Simulation summary

- dissociation of adsorbed SiClN(CH3)2 into adsorbed N(CH3)2 and SiCl on the Si-terminated CoSi2(111) surface: r²SCAN+rVV10//rev-vdW-DF2 (remark: the same calculation in rev-vdW-DF2 missed its lab check) activation energy from the adsorbed reactant 0.49 eV
- the reaction MoO2Br* → MoOBr* + O* on Si-terminated tetragonal MoSi2(112): r²SCAN+rVV10//rev-vdW-DF2 (remark: the same calculation in rev-vdW-DF2 missed its lab check; the surface itself rearranges) activation energy from the adsorbed reactant 1.06 eV